DFT results

indium phosphide (InP) [P-6m2] by GGA-PBEsol → DOS within ~0.2 eV of EF 0.477 states/eV per atom, average Fermi velocity 8.827 10⁵ m/s, Voigt–Reuss–Hill shear modulus 25.49 GPa, polycrystalline Young's modulus (Hill) 68.26 GPa, energy per atom referenced to the R-3m structure 245.1 meV per atom [experiment: InP (F-43m): shear modulus 33 GPa, Young's modulus 86 GPa]
SnCl4 [P2/c] by PBE0 → calculated minimum direct band gap 4.352 eV
scandium niobate (ScNbO4) [P2_1], in the unit cell of YNbO4 by GGA-PBEsol → hole effective mass (harmonic mean over directions) 2.135 mₑ
Li6CoBi2 [P-62m] by GGA-PBEsol → spin polarization near EF -49.62 %, maximum atom-resolved spin moment 1.333 μ_B